{"compound": "AgCu2NbSe4", "space_group": "P-42m", "system": "at 300 K", "method": "r2SCAN+rVV10", "phonon thermal conductivity in the a direction inside one 100 nm grain [W/(m K)]": 2.2, "b-axis κph within one 100 nm crystallite [W/(m K)]": 2.2, "phonon thermal conductivity in the c direction inside one 100 nm grain [W/(m K)]": 1.6}
{"compound": "BaGe7P12", "space_group": "R-3, No. 148", "method": "HSE06 + spin-orbit coupling", "intrinsic Seebeck coefficient at 900 K [μV K⁻¹]": 133}